DFT results

When SiBr3CH3* → SiBr3* + CH3* on Mo(110) is calculated with RPBE//rev-vdW-DF2 (remark: not checked against measurements), the ΔE_rxn (species adsorbed separately) is -0.39 eV.